Computed values

PdAgF4 (space group C2/m); HSE06; theoretical band gap 0.00 eV
Zn4GaAlO7 (space group P63/mmc); MACE-MPA-0 (machine-learned potential); volume 11.4 Å³/atom
W3Pt2 (space group P63/mmc); WC; theoretical band gap 0.00 eV
TiNbTe (space group P4/nmm); rev-vdW-DF2; volume 21.0 Å³/atom
RbKCuP (space group P21/m); GGA-PBEsol; mean electron effective mass 0.38 m_e
Ti2Co7 (space group Fmmm); GGA-PBEsol; lowest optical phonon at the zone centre (negative if imaginary) 94.62 cm⁻¹
SrTi2HfO6 (space group P-6m2); GGA-PBEsol; theoretical band gap 0.00 eV
Hf2C (space group P-3m1); GGA-PBEsol; elastic Debye temperature 308.9 K
BaIrSiO6 (space group P312), +2.25% shear strain between [0001] and [11-20]; v2-sregTM; density of states within about 0.2 eV of the Fermi level 0.342 states/eV per atom; spin polarisation near the Fermi level 43.45 %; largest spin moment on one atom 1.361 μB
ordered BaCuP0.5As0.5 (space group P-6m2), +1.5% (10-10) biaxial strain; PET-OMAD-S (machine-learned potential); energy relative to the unstrained cell 4.025 meV/atom; mean in-plane stress, positive in tension 1.717 GPa
ordered Al0.25In0.75Se (space group P1), ordering with P1 symmetry, 50% of pairs unlike; r2SCAN0 (remark: doubtful: it includes the strain energy of another functional's geometry); energy relative to the Cm order -9.994 meV/atom
IrCuZnGa (space group I-4m2), +2.4% biaxial strain in the (001) plane, other dimensions held; TASK; density of states within about 0.2 eV of the Fermi level 0.305 states/eV per atom; mean Fermi velocity 7.785 10⁵ m/s
Zr2CoNiSi2 (space group C2/m), +0.75% axial strain in the [100] direction; HSE06; theoretical band gap 0.00 eV
C6H8N2O2 (space group P21/c); r2SCAN+D3(BJ)+SOC; hole mass (harmonic mean over directions) 2.787 m_e
ordered Hf0.5Ti0.5SiC2 (space group P3m1); PBEsol+DMFT; largest lasting moment of a d shell in the paramagnet 0.000 μB; largest instantaneous moment of a d shell 1.459 μB
C6H2Br2N2O (space group P212121), under 3 GPa pressure; GW (G₀W₀@PBEsol); theoretical smallest direct gap 3.628 eV